rhombohedral ordered AlP0.2As0.8 (space group R3m, No. 160), -0.5% isotropic strain within the (0001) plane by PBEsol -> ε_⊥ (normal to the (0001) plane) 0.275 %
trigonal Al2Eu3Ge4O14 (space group P321, No. 150) by PBE+U -> lattice parameter a 8.378 Å, c-axis lattice parameter 4.999 Å
tetragonal LaNaCs2Cl6 (space group P4/mmm, No. 123) by MACE-MPA-0 (machine-learned potential) -> V/N 35.3 A^3/atom
orthorhombic AlFeMnO4 (space group Pnma, No. 62) by PBE+U -> V/N 11.2 A^3/atom
tetragonal Al2Pt4NbTi (space group P4/mmm, No. 123) by PET-OMat-S (machine-learned potential) -> Hill-averaged shear modulus G_H 60.67 GPa, polycrystalline Young's modulus (Hill) 164.4 GPa, C11 238.9 GPa, C12 175.2 GPa, C13 143.1 GPa, C33 305.0 GPa
hexagonal Sn2AgAuLi2 (space group P-6m2, No. 187), (0001)-plane biaxial strain: +2%, cell clamped out of plane by LDA -> near-Fermi-level density of states (DOS, window half-width ≈ 0.2 eV) 0.276 states/eV per atom, strain energy E_s 8.817 meV/atom, average in-plane normal stress (+ tensile, − compressive) 3.631 GPa
cubic AgRu2Ta (space group Fm-3m, No. 225) by PET-OMat-S (machine-learned potential) -> formation enthalpy 0.13 eV/atom
MoS2, 2D slab, uniaxial strain ε_yy = +0.8%, y in-plane and ⊥ shortest lattice vector by HSE06@PBE -> electron affinity (EA) 3.75 eV
KScHf2O6 (space group Amm2) by LAK (remark: doubtful) -> conduction-band effective mass 2.67 m0
orthorhombic Ti2SnPb3O9 (space group Pmm2, No. 25) by PBE (remark: doubtful) -> hole effective mass (harmonic mean over directions) 0.658 m0
monoclinic PtIrMo4Nb2 (space group Pm, No. 6) by PW91 -> V/N 16.3 A^3/atom
SrSnZr2O6 (space group P4/mmm) by PBEsol -> formation enthalpy -2.87 eV/atom
tetragonal Zr2Ba3S7 (space group I4/mmm, No. 139) by r²SCAN+D3(BJ)-ATM -> conduction-band effective mass 0.28 m0
tetragonal SnCuAg (space group I4/mmm, No. 139) by PET-MAD-S 1.6 (machine-learned potential) -> V/N 18.4 A^3/atom
2H-SiC (space group P6_3mc, No. 186), from an initial WZ structure by PBEsol -> formation enthalpy -0.28 eV/atom [lab value: SiC (phase not stated): formation enthalpy = -65.3 kJ/mol (298 K)]
trigonal ordered Ge0.25Si0.75 (space group P3m1, No. 156), (10-10)-plane biaxial strain: +2%, cell clamped out of plane by PBE -> mean NN distance 2.413 Å, shortest Si–neighbor distance in the first coordination shell 2.402 Å, longest Si bond length in the first coordination shell 2.487 Å
trigonal VSiC2 (space group P3m1, No. 156), +0.8% isotropic strain within the (0001) plane by PET-OMAD-S (machine-learned potential) -> strain energy E_s 1.739 meV/atom, average in-plane normal stress (+ tensile, − compressive) 3.202 GPa
trigonal ordered In0.5Ga0.5P (space group P3m1, No. 156) by r²SCAN+rVV10 -> calculated E_gap 1.05 eV [lab value: In0.5Ga0.5P (alloy, F-43m): band gap = 1.98 eV]
HfFeB (space group P-62m) by MACE-MPA-0 (machine-learned potential) -> V/N 11.8 A^3/atom
monoclinic SnGeBi2Te5 (space group Cm, No. 8), +1.2% [100] uniaxial strain by PET-MAD-S 1.6 (machine-learned potential) -> V/N 34.5 A^3/atom
rhombohedral InScO3 (space group R3c, No. 161), -1.5% isotropic strain within the (0001) plane by PBE (remark: without LO-TO splitting) -> highest Γ-point phonon frequency 625 cm⁻¹
Ba2FeNbO6 (space group P4/mmm), +0.8% biaxial strain in the (001) plane by PBEsol -> magnetic moment per atom 0.40 μB/atom
In3GaO6 (space group R3) by HSE06@PBE -> calculated E_gap 2.59 eV
tetragonal ZnPbTe2 (space group I4/mcm, No. 140) by MS2 (remark: doubtful: it includes the strain energy of another functional's geometry) -> formation enthalpy -0.26 eV/atom